DFT results

interstitial O defect in the near-interface region of a SiO2/4H-SiC(1-100) stack, within amorphous SiO2, 0.1 Å off interface 2, attached to 3 Si in charge state q = +2, to 2 Si in charge state q = -2
functional: HISS
remark: one site in one model; shallow levels aren't counted; includes a wider rearrangement of the stack; its rebonding leaves an atom further out short of a bond; the defect moves or rebonds away from this site; its depth differs with its charge
lowest-formation-energy charge state with the Fermi level at the valence band edge of 4H-SiC: 2 e
stable charge state for E_F at the 4H-SiC conduction band minimum: -2 e